Calculated properties

Compound, Space group, Theory, Remark, Result
alpha-NaAlO2, R-3m, DD-r2SCANH, -, theoretical band gap 9.1 eV
CN on the C face of 3C-SiC(111) at −0.5% strain, -, LDA, counted from the hydrogen-terminated face, added surface stress -1.97 N/m
NiMgSi, Pnma, LDA, -, volume 14 Å³ per atom
As-containing Si(001) at +4% strain in equilibrium with a reservoir of Ga at Δμ = −1.1 eV, -, r²SCAN, -, surface energy 1.39 J/m²; mean surface stress 0.0354 N/m; distance to a phase boundary 0.64 eV; segregation energy -1.44 eV
Nb₂CuLiS₄, R-3m, HSE06, -, band gap by HSE06 0.82 eV
AuScBa₂Si₂(001) surface, P-4m2, r2SCAN+rVV10, -, work function 2.0 eV
Be₂HgF₆, C2/c, HSE06, -, theoretical least direct gap 5.33 eV
Ir₃HfB₄, P6₃/m, r²SCAN, -, theoretical band gap 0.0 eV
PbPd₂Y₅, I4/mcm, r²SCAN, -, formation energy -0.7 eV per atom
"GaAs with 6% GaSb, doped with 10^19.28 cm⁻³ Be, grown at 590 °C with anion share 0.7", -, HSE (33% exact exchange) defect energies in mass action, -, log10 of the holes per cm³ 19.28; log10 of the compensating charge per cm³ 15.29; supersaturation 0.00657 eV
B19 IrMo, -, r²SCAN, -, net magnetic moment 0.0 μB per atom
AgLaSi(110) surface, I4₁md, r2SCAN+rVV10, -, surface energy 1.2 J/m²